{"formula": "Cs2MgFeH6", "sg": "P-3m1", "xc": "LDA", "B0 [GPa]": 25}
{"formula": "ZnGeO3", "sg": "Pnma", "xc": "WC", "calculated largest Eg near the Fermi energy [eV]": 2.050, "calculated electronic gap between occupied and empty levels [eV]": 2.050}
{"formula": "TiTa4Mo5", "sg": "P4/mmm", "xc": "r2SCAN", "unit-cell parameter a [Å]": 3.209, "lattice parameter c [Å]": 15.99}
{"formula": "Ba2Zr3O8", "sg": "C2/m", "case": "Hf substituting for Zr (site 1 of 2), 1 in 6", "xc": "r2SCAN", "unit-cell parameter a [Å]": 12.54, "b [Å]": 6.631, "lattice parameter c [Å]": 5.544, "mean dopant-site bond length (CN = 6) [Å]": 2.092, "volumetric strain based on volume per atom [%]": -0.266}
{"formula": "LaIrAl3(100) surface", "sg": "I4mm", "case": "film thickness 6.4 Å", "xc": "r2SCAN+D3(BJ)", "electronic density of states near the Fermi level (within about 0.2 eV) [states/eV per atom]": 0.675}
{"formula": "HfTi5C3", "sg": "C2/m", "xc": "r2SCAN+SOC", "electronic density of states near the Fermi level (within about 0.4 eV) [states/eV per atom]": 0.604}
{"formula": "W3ReSe8", "sg": "Imm2", "case": "substitutional S impurity at the Se site (SSe) (site 4 of 4), 1 of 16 replaced", "xc": "optPBE-vdW", "electronic density of states near the Fermi level (within about 0.4 eV) [states/eV per atom]": 0.189}
{"formula": "YScRhNi", "sg": "F-43m", "case": "substitutional Nb impurity at the Sc site (NbSc), 1 of 8 replaced", "xc": "r2SCAN", "electronic density of states near the Fermi level (within about 0.4 eV) [states/eV per atom]": 0.641}
{"formula": "BaSrSn2O4", "sg": "Pmm2", "xc": "r2SCAN0", "remark": "doubtful: it includes the strain energy of another functional's geometry", "ΔH_mix relative to SrSnO2 (Pmmn) and BaSnO2 (Pmmn) [meV per atom]": 15.64}
{"formula": "HfTiGe", "sg": "P-62m", "xc": "r2SCAN", "unit-cell parameter a [Å]": 7.047, "lattice parameter c [Å]": 3.688, "density [g cm⁻³]": 9.391, "average nearest-neighbor distance [Å]": 2.673, "mean Ti–neighbor distance (4 nearest neighbors) [Å]": 2.621}
{"formula": "ScPdGa", "sg": "P-62m", "xc": "r2SCAN", "electronic density of states near the Fermi level (within about 0.2 eV) [states/eV per atom]": 0.621}
{"formula": "γ-Ti3O5", "sg": "C2/c", "case": "Al substituting for O (site 1 of 3), 1 in 20", "xc": "r2SCAN+SOC", "remark": "doubtful: the average over energy may be far from the value at the Fermi level itself, and can even change the other way", "electronic density of states near the Fermi level (within about 0.4 eV) [states/eV per atom]": 0.495}
{"formula": "SnGe3Se3Te", "sg": "R3m", "xc": "HSE06", "calculated minimum vertical band gap [eV]": 0.692}
{"formula": "SrNbNO2", "sg": "Ima2", "case": "substitutional Ge impurity at the N site (GeN), 1 of 6 replaced", "xc": "r2SCAN+D3(BJ)", "substitution energy [eV]": 5.74}
{"formula": "ScNiP(001) surface", "sg": "Pnma", "case": "film thickness 7.0 Å", "xc": "TASK", "calculated Eg [eV]": 0.00}
{"formula": "Heusler FeCo2Ga", "case": "substitutional Au impurity at the Co site (AuCo), 1 of 16 replaced", "xc": "PBEsol", "substitution energy [eV]": 1.40}
{"formula": "Li2AcBS4(100) surface", "sg": "I-42m", "case": "film thickness 12.6 Å", "xc": "HSE06", "calculated Eg [eV]": 2.93}
{"formula": "Pd5PbBi", "sg": "P4/mmm", "xc": "OFR2", "electronic density of states near the Fermi level (within about 0.4 eV) [states/eV per atom]": 0.380}
{"formula": "UV2", "sg": "Fd-3m", "case": "neutral U vacancy, 24-atom cell, V-rich", "xc": "PBEsol", "formation enthalpy [eV]": 5.05}
{"formula": "RuPtCuAl6", "sg": "P4mm", "xc": "MACE-MPA-0 (machine-learned potential)", "average volume per atom [Å^3/atom]": 17.0}
{"formula": "Co4Al13", "sg": "Pnnm", "case": "substitutional Hg impurity at the Al site (HgAl) (site 8 of 15), 1 of 78 replaced", "xc": "PBEsol", "substitution energy [eV]": 1.04}
{"formula": "ordered Mg0.5Zn0.5S", "sg": "P3m1", "case": "substitutional Cu impurity at the Mg site (CuMg), 1 of 9 replaced", "xc": "r2SCAN", "net spin magnetisation per cell [μ_B]": 0.999, "highest spin magnetic moment among all atomic sites [μ_B]": 0.408}
{"formula": "Rb5ClI4", "sg": "Immm", "case": "(100) surface, 10.0 Å film", "xc": "rMS-RPBEl", "electron affinity χ [eV]": 1.16}
{"formula": "Al4PAsSb2(11-20) surface", "sg": "P3m1", "case": "film thickness 4.1 Å", "xc": "optB88-vdW", "remark": "doubtful: it includes the strain energy of another functional's geometry", "surface energy γ [J m⁻²]": 0.58}